* GdGaO$_3$ (100)/YScO$_3$ (100) stack: r²SCAN+rVV10 work of separation 3.31 J/m², shortest distance across 1.98 Å, interface dipole 0.64 eV
* tetragonal CuInS2(101) grown on monoclinic PrCuS2(001): r²SCAN+rVV10 work of separation 0.89 J/m², shortest distance across 2.32 Å, interface dipole 0.01 eV
* Sc$_2$O$_3$ (100)/K$_2$PdCl$_4$ (001) stack: r²SCAN+rVV10 work of separation 0.93 J/m², shortest distance across 2.45 Å, interface dipole 1.58 eV
* P-3m1 La2O2Se(01-11) on P21/c Ba3P14(10-1): r²SCAN+rVV10 work of separation 0.36 J/m², shortest distance across 3.09 Å, interface dipole -0.33 eV
* InAs (110)/Ca$_2$Ta$_2$O$_7$ (110) stack: r²SCAN+rVV10 work of separation 0.36 J/m², shortest distance across 2.19 Å, interface dipole 1.30 eV
* Sb$_2$Te$_2$Se (0001)/GaSb (111)A stack: r²SCAN+rVV10 work of separation 0.48 J/m², shortest distance across 2.88 Å, interface dipole 0.26 eV
* Ge$_2$As$_2$Te$_5$ (0001)/SrS (100) stack: r²SCAN+rVV10 work of separation 0.33 J/m², shortest distance across 3.44 Å, interface dipole 0.42 eV
* TiGa$_3$ (001)/Nb$_4$AlC$_3$ (0001) stack: r²SCAN+rVV10 work of separation 4.24 J/m², shortest distance across 2.68 Å, contact potential -0.26 eV
* Pm-3m ScPt(110) on I41/amd Mg2NF(101): r²SCAN+rVV10 (remark: this method failed a lab check: work of separation) work of separation 1.26 J/m²
* Fm-3m TaC(100) on I41/amd Zr9S2(001): r²SCAN+rVV10 work of separation 3.57 J/m², shortest distance across 2.21 Å, contact potential -0.03 eV
* Ta(110) on MoN(10−11) (δ-MoN structure): r²SCAN+rVV10 (remark: this method failed its lab check) work of separation 4.72 J/m², work of adhesion (at most twice the metal's surface energy) 4.72 J/m², contact angle 50 degrees
* Au (110)/CaGa$_2$As$_2$ (11$\bar{2}$0) stack: r²SCAN+rVV10 (remark: this method failed a lab check: work of separation) work of separation 1.66 J/m²
* TiSi$_2$ (010) (Cmcm)/As$_2$Te$_3$ (201) stack: r²SCAN+rVV10 (remark: this method failed a lab check: work of separation) work of separation 1.55 J/m²
* cubic ZnS (100)/SnO (001) stack: r²SCAN+rVV10 work of separation 0.56 J/m², shortest distance across 2.87 Å, interface dipole 1.03 eV
* ScNbO$_4$ (11$\bar{1}$)/monoclinic HfO$_2$ (11$\bar{1}$) stack: r²SCAN+rVV10 work of separation 2.09 J/m², shortest distance across 2.02 Å, interface dipole 0.20 eV
* interface between Ta (110) and S-terminated Ti$_2$SC (0001): r²SCAN+rVV10 work of separation 3.49 J/m², work of adhesion (at most twice the metal's surface energy) 3.49 J/m², contact angle 77 degrees, spacing 1.95 Å
* PtO$_2$ (110)/ZnCl$_2$ (010) stack: r²SCAN+rVV10 work of separation 1.60 J/m², shortest distance across 1.93 Å, interface dipole 0.23 eV
* Sb(0001) on GeO2(101) (rutile structure): r²SCAN+rVV10 (remark: this method failed a lab check: a work of adhesion's change between two substrates) work of separation 0.40 J/m², work of adhesion (at most twice the metal's surface energy) 0.40 J/m²
* interface between Rh (001) and Ta$_2$O$_5$ (111): r²SCAN+rVV10 (remark: this method failed a lab check: a work of adhesion's change between two substrates) work of separation 1.43 J/m², work of adhesion (at most twice the metal's surface energy) 1.43 J/m², contact angle 122 degrees
* YPt$_2$ (100)/K$_2$O (111) stack: r²SCAN+rVV10 (remark: this method failed a lab check: work of separation) work of separation 1.56 J/m²
* TiAl (110)/Ir$_2$Si (100) stack: r²SCAN+rVV10 work of separation 5.79 J/m², shortest distance across 2.35 Å, contact potential -0.36 eV
* interface between Pd (111) and B-terminated ScB$_2$ (0001): r²SCAN+rVV10 (remark: this method failed its lab check) work of separation 4.85 J/m², work of adhesion (at most twice the metal's surface energy) 3.78 J/m², contact angle 0 degrees
* Re(0001) on ZrO2-ended BaZrO3(001) (cubic perovskite structure): r²SCAN+rVV10 (remark: this method failed a lab check: a work of adhesion's change between two substrates) work of separation 1.44 J/m², work of adhesion (at most twice the metal's surface energy) 1.44 J/m², contact angle 123 degrees
* P63/mmc Ti2AlC(0001) on P63/mmc GaSe(0001): r²SCAN+rVV10 (remark: this method failed a lab check: work of separation) work of separation 2.27 J/m²